Computed values

- InAlNSb (P3m1), (11-20) facet, 3.9 Å thin film: GGA-PBEsol avg. NN distance rNN 2.069 Å, extent of the slab's atomic coordinates along the surface normal 3.289 Å, closest atom–atom distance 1.787 Å
- NaLiClBr (R3m), neutral Br vacancy, 28-atom cell, from the pure elements: SCAN (remark: doubtful: it includes the strain energy of another functional's geometry) E_form 4.6 eV
- C (Fd-3m), P substituting for C, 1 in 32: r²SCAN (remark: doubtful) total magnetic moment per cell 0.161 μB, maximum spin magnetic moment on a single atom 0.014 μB
- ordered Sn0.5Ge0.25Si0.25O2 (C2/m), point defect Bi_Sn, 1 in every 6 substituted: rSCAN (remark: doubtful: it includes the strain energy of another functional's geometry) energy of substitution 4.0 eV